DFT results

* boron phosphide (P6₃/mmc), sheet, layer count 3: DFT-r2SCAN electron affinity 5.01 eV
* Si₂GeSn (P3m1), (112̄0) surface, H-terminated 8.1 Å slab: DFT-PBE electron affinity 3.07 eV
* BaMgC₂O₆ (R3̄m), (112̄0) surface, film 10.1 angstroms in thickness: DFT-r2SCAN electron affinity 2.43 eV
* Sb₄SeTe₅ (C2/m), sheet, layer count 2: DFT-r2SCAN electron affinity 4.33 eV
* In2Si2O7 (C2/m), (110) surface, 10.4 Å film: DFT-PBEsol electron affinity 4.99 eV
* InAlSeTe (P3m1), sheet, layer count 3: DFT-r2SCAN (remark: doubtful) electron affinity 4.76 eV
* Ca4PAsI2 (C2/m), (010) surface, 6.5 Å film: DFT (LDA) electron affinity 2.65 eV
* AgBi₂S₃Br (P2₁/m), (010) surface, film 8.0 angstroms in thickness: HSE06@PBE electron affinity 4.10 eV
* MgCdSe₂ (R3m), (112̄0) surface, film 8.5 angstroms in thickness: DFT-HSE06 electron affinity 3.68 eV
* InAl₂Sb₃ (I4̄m2), (100) surface, film 4.4 angstroms in thickness: DFT-r2SCAN electron affinity 3.68 eV
* MoW₂SeS₅, sheet: DFT-PBEsol (remark: doubtful) electron affinity 3.80 eV
* In₂SeS (P6₃mc), sheet, 1-layer slab: PW91 (remark: doubtful) electron affinity 4.47 eV